Calculated properties

* rhombohedral Cd2Zn3S3Se2 (space group R3m, rhombohedral), (11-20) facet, 8.0-Å-thick slab: HSE06 calculated smallest direct gap 2.767 eV
* cubic Ti2CrIr (space group Fm-3m, cubic), (110) facet, 6.4-Å-thick slab: r2SCAN net moment 0.64 μB/atom
* orthorhombic FeCuPt3Pd4 (space group Fmm2, orthorhombic): PBEsol net moment 0.51 μB/atom
* La2Ti2O7 (space group C2/m), (110) surface, 11.6 Å film: r2SCAN+rVV10 surface energy 0.96 J/m2